Q: What does hybrid DFT (HSE06) give for a (110)-oriented surface of Al2Cu2Te3S in C2 (top layer Cu, then Te, from the bulk band edges)?
A: The electron affinity (EA) is 3.35 eV.

Task: estimate the DFT (r2SCAN) result for a (100)-oriented surface of Sn2Ca3O7 in Cmc21 (top layer O, then Ca, from the bulk band edges).
Answer: electron affinity (EA) 1.66 eV

Q: What does r2SCAN+rVV10 give for a (10-12)-oriented surface of Ag2SrBaP2 in P-3m1 (top layer P, then Ag, from the bulk band edges)?
A: The electron affinity (EA) is 2.58 eV.

Q: What does r2SCAN+rVV10 give for a (101)-oriented surface of SrLiSb in Pnma (top layer Sb, then 2 Sr, from the bulk band edges)?
A: The electron affinity (EA) is 2.15 eV.

Q: What does DFT (r2SCAN) give for a (110)-oriented surface of Mg3N2 in Ia-3 (top layer Mg2N, then Mg2N2, from the bulk band edges)?
A: The electron affinity (EA) is 2.34 eV.

Task: estimate the r2SCAN+rVV10 result for a (01-11)-oriented surface of Nd2TeS2 in P-3m1 (top layer S, then Nd, from the bulk band edges) (remark: 4f levels left out).
Answer: electron affinity (EA) 3.59 eV

Task: estimate the DFT (r2SCAN) result for a (010)-oriented surface of AlLiCl4 in P21/c (top layer 2 Cl (out of AlCl3), then AlCl (out of AlCl3) and Cl, from the bulk band edges).
Answer: electron affinity (EA) 2.08 eV

Task: estimate the hybrid DFT (HSE06) result for a (21-30)-oriented surface of NiCsCl3 in P63/mmc (top layer Cl, then Cl, Cs and Cl, from the bulk band edges).
Answer: electron affinity (EA) 3.06 eV

Q: What does r2SCAN+rVV10 give for a (112)-oriented surface of defect chalcopyrite Ga2CdSe4 (top layer 1.5 Se (out of 2 Se), then CdGa2, from the bulk band edges)?
A: The electron affinity (EA) is 4.57 eV.

Task: estimate the hybrid DFT (HSE06) result for a (101)-oriented surface of ZrSr2O4 in Pbam (top layer O, then O and Sr, from the bulk band edges).
Answer: electron affinity (EA) 0.20 eV

Task: estimate the hybrid DFT (HSE06) result for the (102) surface of AgCu2AsS4 in I-42m (ending in S over AgCu2AsS2, from the bulk band edges).
Answer: electron affinity (EA) 4.95 eV

Task: estimate the hybrid DFT (HSE06) result for a (10-11)-oriented surface of SrBaTeSe in R3m (top layer a half layer of Te, then Sr, from the bulk band edges).
Answer: electron affinity (EA) 3.20 eV

Task: estimate the hybrid DFT (HSE06) result for a (110)-oriented surface of In3P2O8 in I-43d (top layer a half layer of O, then O (out of PO3), a half layer of In2P2O4, PO2 (out of PO3), a half layer of O and In4O2, from the bulk band edges).
Answer: electron affinity (EA) 3.61 eV

Task: estimate the hybrid DFT (HSE06) result for a (001)-oriented surface of CaGe2VO7 in C2 (top layer O, then Ge, from the bulk band edges).
Answer: electron affinity (EA) 3.50 eV

Q: What does hybrid DFT (HSE06) give for the (100) surface of RbAuSe in Cmcm (ending in RbAuSe over RbAuSe, from the bulk band edges)?
A: The electron affinity (EA) is 2.18 eV.

Q: What does hybrid DFT (HSE06) give for the (21-34) surface of Gd3ScO6 in R-3 (ending in GdO over GdO and O, from the bulk band edges)?
A: The electron affinity (EA) is 0.10 eV.